| crystal | symmetry | theory | density [g/cm³] | energy above competing phases [meV/atom] | cohesive energy [eV/atom] | experiment |
|---|---|---|---|---|---|---|
| cubic Ba2InSbO6 | Fm-3m, #225 | r²SCAN | 7.08 | -73 | 5.02 | Ba2InSbO6 (tetragonal): density = 7.33 g/cm³ |